compound & case & method & remark & isotropic ²⁹Si hyperfine coupling a [MHz] & axial ²⁹Si hyperfine coupling b (A∥ = a + 2b) [MHz] \\
\hline
4H-SiC & complex formed by an O dopant on a C site and an interstitial F atom (O$_\text{C}$–F$_\text{i}$), 4H polytype, charge 0, spin 1/2, on the quasi-cubic site of C, about Cs symmetry, nucleus: Si with 4 C at 1.89 to 1.90 Å, 3.3 Å from the atom with the most spin & PBEsol on HSE06 geometries & the isotropic part lacks core polarization & -88.1 & -1.62 \\